First-principles data

gaseous PtCpMe3⁻, doublet, rearranged, anion of: (cyclopentadienyl)trimethylplatinum
functional: ωB97X-D3(BJ)
shortest Pt-C distance: 2.062 Å